Within HSE06, AgAuLiPO4 in I-4 (remark: doubtful: it includes the strain energy of another functional's geometry) is found to have a mixing enthalpy with respect to I-4 Ag2LiPO4 and I-4 Au2LiPO4 of 0.212 meV atom⁻¹.